First-principles data

Calculations on a surface Ti atom (bonded to 5 O, and to N of the adsorbate; 1.5 Å below the adsorbate-free surface's top heavy atom) beside intact adsorbed trimethyl(pyrrolidino)silane on hydroxylated anatase TiO2(001), with 4.7 terminal OH per nm² (coverage 0.78 per nm²) with r2SCAN on r2SCAN+rVV10 geometries (remark: the real surface's full reconstruction is left out; at best metastable, as a reacted form is lower) yield a Bader charge of Ti (ground state) of 2.31 e and a Bader charge of Ti (with the core hole, counting its charge) of 2.09 e.